Calculated properties

According to harmonic transition-state theory on optB88-vdW//rev-vdW-DF2, the reaction of adsorbed cyclo[CCH(O)CH2CH2CHCHCH2CH2] with adsorbed O to adsorbed cyclo[CCH(O)CH2CH2CCHCH2CH2] and OH on Ir(111) (remark: the same calculation in rev-vdW-DF2 missed its lab check on barriers) has a log₁₀(k1/s⁻¹), forward step, per site with θ = 1 for each adsorbed reactant, T = 200 °C of 0.1, a log₁₀(k1/s⁻¹), forward step, per site with θ = 1 for each adsorbed reactant, T = 300 °C of 2.4, a log₁₀(k1/s⁻¹), forward step, per site with θ = 1 for each adsorbed reactant, T = 400 °C of 4.1 and a base-10 logarithm of the per-site reverse rate constant in s⁻¹ at 300 °C and unit coverages of -0.3. According to r2SCAN meta-GGA, an O atom (bonded to 2 In and 2 Ga; 3.98 Å from the defect) at interstitial H (charge -1; as a hydroxyl; nearest metals Ga at 2.4 Å, Zn at 2.6 Å, In at 2.8 Å, Ga at 3.1 Å and Zn at 3.3 Å) in InGaZnO4 in the amorphous phase (remark: such values missed their lab check; a learned potential made the glass; metals trap two of the electrons, and in HSE06 such forms are almost never as stable as charge +1; includes a lasting rearrangement of the glass) has a C_Q(¹⁷O) of -1.59 MHz and an asymmetry parameter η of the electric field gradient tensor of 0.36. At the r2SCAN+rVV10 level, the reaction Ru(CO)3(tmm·H)* + H2 → RuH(CO)3* + tmm·H2 on methylated amorphous SiO2 (a model of SiOCH), with 2.8 Si-CH3 and 1.4 OH per nm², carrying the product of O-H* + Ru(tmm)(CO)3 → O-Ru(CO)3(tmm·H)* (lateral cell area: 1.45 nm²) (remark: not checked against measurements; one patch of a glass that a learned potential made; the precursor's own reaction is doubtful; the slab may have a lower form) shows a barrier height measured from the adsorbed state of 1.19 eV, a saddle-point energy relative to the isolated reactants of 1.12 eV, a reaction energy before product desorption, relative to the separated reactants of -0.71 eV, a reaction energy including product desorption, relative to the separated reactants of 0.77 eV, an energy of the separated products relative to the separated reactants, with surface annealing of 0.62 eV and an energy cost of desorbing the volatile by-product of 1.48 eV. At the rev-vdW-DF2//r2SCAN+rVV10 level, a rearranged form of bare β-Ga2O3(010), after replacing 0.7 O per nm² by S (lateral cell area of 1.37 nm²) shows a vacuum potential energy step change from the unmodified surface, relative to the deep-slab potential of 0.02 eV. According to LAK on r2SCAN geometries, an O atom (bonded to 1 In, 2 Ga and 1 Zn at 1.87 to 2.31 Å) in a-InGaZnO (In:Ga:Zn = 2:1:3) (quenched structure 1, no defects) (remark: such values missed their lab check; a learned potential made the glass) has a C_Q(¹⁷O) of 2.03 MHz. At the optB88-vdW//rev-vdW-DF2 level, Si2H6 on the (0001) surface of ruthenium precovered with 11.8 silicon atoms per nm² (simulation cell of 1.02 nm² in the surface plane) (remark: the same calculation in rev-vdW-DF2 missed its lab check on clean surfaces; the layer has a lower arrangement that the search missed) shows a ΔE_ads (negative for stable adsorption) of -0.45 eV. At the B2GP-PLYP-D3(BJ)//ωB97X-D3(BJ) level, the gas-phase dissociation RuCp(SiH3)(CO) → RuCp(CO) + SiH3 (remark: not checked against measurements) shows a ΔE_diss(0 K) of 3.83 eV. At the r2SCAN + SOC + Boltzmann transport with a constant mean free path level, GeLi (space group I41/amd) (geometry optimized at the r²SCAN level) (remark: the same calculation in r2SCAN missed its lab check) shows a 1/(e·abs(mean RH)) at 295 K of 1.55 ×10²² cm⁻³ and a μH/λ at 295 K (mean free path λ in nm) of 2.18 cm²/Vs.